[r2SCAN] NiFe4 (R-3m, #166): electronic DOS in a window of about ±0.2 eV centered on the Fermi energy = 0.814 states/eV per atom, degree of spin polarisation around EF = -67.69 %, max. atomic spin moment ms = 2.968 μB
[r2SCAN] FeInO2 (Fddd, #70): magnetic moment per atom = 0.00 Bohr magnetons per atom